Calculated properties

LuLaS₃ (Cmcm), gap: HSE06, wavelength: 589, thickness: 500; HSE06 (with PBE's spin-orbit coupling added); calculated difference between the minimum direct and fundamental band gaps including spin–orbit coupling: 0.50 eV
chalcopyrite AlAgTe₂, gap: HSE06, wavelength: 589, thickness: 500; HSE06 (with PBE's spin-orbit coupling added); calculated difference between the minimum direct and fundamental band gaps including spin–orbit coupling: 0.00 eV
Au₄Tl₂Se₃ (Pmmn), gap: HSE06, wavelength: 589, thickness: 500; HSE06 (with PBE's spin-orbit coupling added); calculated difference between the minimum direct and fundamental band gaps including spin–orbit coupling: 0.01 eV
Hg4SeS3 (Pm), gap: HSE06, wavelength: 589, thickness: 500; HSE06 (with PBE's spin-orbit coupling added); calculated difference between the minimum direct and fundamental band gaps including spin–orbit coupling: 0.53 eV